First-principles data

Crystal & Space group & Theory & Result \\
\hline
SrCa₂PbBr₈ & No. 10 & r²SCAN shifted to the HSE06 gap with spin–orbit coupling & refractive index (589 nm, 29° from c) 1.93; principal refractive index at 589 nm (29° from a) 1.94; b-axis refractive index at 589 nm 1.96 \\
Y₄Ru₂CuZn & No. 166 & r2SCAN & per-atom electron population of the occupied Y(4d) states 2.2; mean energy of the filled yttrium 4d states measured from the Fermi level -1.99 eV; per-atom electron population of the occupied Ru(4d) states 7.6; mean energy of the filled ruthenium 4d states measured from the Fermi level -1.72 eV; per-atom electron population of the occupied Cu(3d) states 9.7; mean energy of the filled copper 3d states measured from the Fermi level -3.23 eV \\